DFT results

Pb<sub>3</sub>MgS<sub>3</sub>Se in R3m, #160 | WC | calculated gap between filled and empty levels: 0.185 eV
Fe<sub>6</sub>YSi<sub>6</sub> in P6/mmm, #191, Sn<sub>Si</sub> (site 2 of 3), sublattice concentration 1/18 | r2SCAN meta-GGA | density of states within about 0.4 eV of the Fermi level: 0.461 states/eV per atom | spin polarisation near the Fermi level: -16.75 % | net spin moment of the cell: 36.64 μB | largest spin moment on one atom: 2.286 μB
rutile germanium oxide in P4<sub>2</sub>/mnm, #136 | HSE06 hybrid DFT | calculated widest gap near the Fermi level: 3.824 eV | calculated gap between filled and empty levels: 3.824 eV; vs measured: band gap = 4.6 eV (rutile)
TlAgO<sub>2</sub> in R-3m, #166 | WC (remark: doubtful: it includes the strain energy of another functional's geometry) | formation energy: -0.44 eV/atom